Crystal; Space group; Theory; Ionization potential [eV]
MgHfSe3(0001); R-3; r2SCAN+rVV10; 6.43